Task: estimate the PBEsol result for the (11-20) surface plane of NbWMo (No. 156) (11.2 Å thick).
Answer: DOS within ~0.2 eV of EF 0.707 states/eV per atom

Q: What does PBE give for the (100) surface plane of IrNiSi2 (No. 31) (3.5 Å thick)?
A: The DOS within ~0.2 eV of EF is 0.721 states/eV per atom.

Task: estimate the PBEsol result for the (010) surface plane of SnSi2CGe2 (No. 44) (5.8 Å thick).
Answer: DOS within ~0.2 eV of EF 0.348 states/eV per atom

Task: estimate the WC result for a (001) surface slab of SrSnP (with a thickness of about 9 Å, orientation given in the ordered crystal's own axes).
Answer: DOS within ~0.2 eV of EF 0.484 states/eV per atom